Simulation summary

* Mg4Pd5Au4 in C2/m, no. 12: TM density of states within about 0.4 eV of the Fermi energy 0.358 states/eV per atom
* SnPt3Se8 in P-3m1, Nb substituting for Pt (site 1 of 2), 1 in 9: r2SCAN+D3(BJ) substitution energy -0.47 eV
* Cs4CuAg3O4 in Fmm2, no. 42: r²SCAN m_e* 0.42 m_e
* Fe2Pt3 in Fdd2, (010) surface, 6.5 Å film: BLYP magnetization M 1.45 μB/atom
* ZrPdIn5 in P4/mmm, neutral In interstitial, 28-atom cell: MS-PBEl density of states within about 0.4 eV of the Fermi energy 0.477 states/eV per atom
* ordered FeSbSe0.5S0.5 in P-1, no. 2: GGA-PBEsol m_e* 0.96 m_e
* Bi2InS4I in C2/m, As substituting for S (next to 1 Bi and 2 In), 1 in 24: r²SCAN substitution energy 2.17 eV
* Ba2HgSbBi in Cmc21, no. 36: HSE calculated energy gap 0.26 eV
* ordered Cd0.6Zn0.4Te0.6Se0.4 in Cm, no. 8: GGA-PBEsol compression modulus 48 GPa
* Sc6IrCo5 in Cmmm, no. 65: SevenNet-0 (machine-learned potential) average volume per atom 15.6 Å3/atom
* (10-10)-oriented IrRh2CoAl4 surface in R-3m, no. 166, film thickness 4.8 Å: MACE-MPA-0 (machine-learned potential) specific surface energy 2.22 J m-2
* (010)-oriented BaCuBiSe3 surface in P21/m, no. 11, film thickness 8.3 Å: HSEsol (remark: doubtful: it includes the strain energy of another functional's geometry) specific surface energy 0.46 J m-2
* (11-20)-oriented SrCa2Zn2Si2 surface in R-3m, no. 166, film thickness 4.2 Å: MACE-MPA-0 (machine-learned potential) specific surface energy 0.77 J m-2
* (110)-oriented Ta3Cr surface in P4/mmm, no. 123, film thickness 6.7 Å: r²SCAN E_vac − E_F 4.79 eV
* ferric fluoride (FeF3) in I41/amd, no. 141, Mn-on-Fe substitution, 1 of 8 replaced: GAM (remark: doubtful) calculated maximum bandgap in the neighbourhood of the Fermi energy 0.766 eV
* Co6PdNi in P3m1, no. 156: SevenNet-0 (machine-learned potential) lowest zone-center optical phonon frequency (negative if imaginary) 43.96 cm^-1
* NiCuAl3 in R3m: GGA-PBEsol (remark: without LO-TO splitting) highest-frequency Γ mode without LO–TO splitting 352 cm^-1
* η-Fe5Si3: PBEsol+DMFT largest paramagnetic-state d-shell local moment at long times 1.053 μ_B, maximum instantaneous local moment of a d shell 1.988 μ_B
* YTl2InBr6 in R3, no. 146, Pb-on-Tl substitution (site 2 of 2), 1 of 6 replaced: r²SCAN total spin moment per cell 1 μ_B, largest on-site spin moment 0.333 μ_B
* TaW2Mo in Immm, no. 71, neutral vacant Ta site, 36-atom cell, chemical potentials of the pure elements: PET-OMat-S (machine-learned potential) formation energy 4.38 eV
* (101)-oriented Ag9Cu surface in P4/m, no. 83, film thickness 13.5 Å: v2-sregTM (remark: doubtful: the k-mesh, or the interpolation on it, may be too coarse) density of states within about 0.2 eV of the Fermi energy 0.299 states/eV per atom
* Au2Pd3Sn2 in C2/m, no. 12: r²SCAN a 9.107 Å, length of lattice vector b 4.090 Å, lattice parameter c 6.658 Å, crystallographic density D_x 12.89 g/cc, mean nearest-neighbour distance 2.772 Å, conventional unit cell angle β 99.06 degrees
* WPd3 in I4/mmm, no. 139: r²SCAN a 3.854 Å, lattice parameter c 7.991 Å, crystallographic density D_x 14.08 g/cc, mean nearest-neighbour distance 2.725 Å, shortest interatomic distance d_min 2.725 Å
* RuAsO4 in I41md, no. 109, S-on-O substitution (next to 2 As and 1 Ru), 1 of 16 replaced: r2SCAN+D3(BJ)-ATM (remark: doubtful: the cell isn't fully relaxed) density of states within about 0.4 eV of the Fermi energy 0.364 states/eV per atom